When RuB2 (Pmmn) is calculated with r²SCAN, the phonon energy below which half of the resistivity at 77 K lies is 21 meV.
When Li6Zr6HCl18 (P1) is calculated with r²SCAN and HSE06 (remark: signs depend on the cell's orientation), the piezoelectric stress coefficient (e11) is -0.05 C/m², the piezoelectric stress coefficient (e12) is 0.06 C/m², the piezoelectric stress coefficient (e13) is -0.07 C/m², the piezoelectric stress coefficient (e14) is 0.02 C/m², the piezoelectric stress coefficient (e15) is -0.04 C/m² and the piezoelectric stress coefficient (e16) is 0.14 C/m².
When B<sub>4</sub>TeO<sub>8</sub> (C2/c) (at 600 K) is calculated with r²SCAN, the median free path (heat carriers) is 6.2 nm, the median speed (heat carriers) is 3.4 km/s and the median lifetime (heat carriers) is 2.4 ps.
We ran r²SCAN + SOC on n-type carriers in WO<sub>3</sub> (tungstic oxide) (Pbcm) and found that its Seebeck coefficient at 600 K (doping 1e+18 per cm³) is -578 μV/K, its Seebeck coefficient at 600 K (doping 1e+19 per cm³) is -382 μV/K, its Seebeck coefficient at 600 K (doping 1e+20 per cm³) is -201 μV/K and its Seebeck coefficient at 600 K (doping 1e+21 per cm³) is -65 μV/K.